{"compound": "Ru(0001) with a quarter monolayer of atomic oxygen adsorbed at hcp hollows in a (2×2) arrangement", "system": "Pt atom (bonded to 5 C, and to O of the surface) of intact adsorbed Pt(MeCp)Me3, surface coverage 0.99 nm⁻²", "method": "RPBE ΔSCF on r2SCAN+rVV10 geometries", "remark": "not checked against measurements; partly dissociated, with a bond stretched by over 18%; less sure for a transition metal in a compound", "core-level Pt 4f7/2 binding-energy shift (relative to Pt bonded to 8 C in gaseous Pt(MeCp)Me3, after adding the adsorbate-free surface's work function) [eV]": -0.82}
{"compound": "adsorbate-free Ir(111)", "system": "Pt atom (in C9H15Pt; bonded to 8 C) of the adsorbed product of the step Pt(MeCp)Me3 → C9H15Pt* + H* (Pt(MeCp)Me3 dissociates at a C-H bond of the ring's methyl), surface coverage 0.98 nm⁻²", "method": "r2SCAN ΔSCF on r2SCAN+rVV10 geometries", "remark": "not checked against measurements; the product may have lower forms; a charge-transfer final state, so the main line may lie higher; less sure for a transition metal in a compound", "core-level Pt 4f7/2 binding-energy shift (relative to Pt bonded to 8 C in gaseous Pt(MeCp)Me3, after adding the adsorbate-free surface's work function) [eV]": -0.07, "final-state (screening) part of the Pt 4f7/2 shift (relative to Pt bonded to 8 C in gaseous Pt(MeCp)Me3, after adding the adsorbate-free surface's work function) [eV]": -2.48}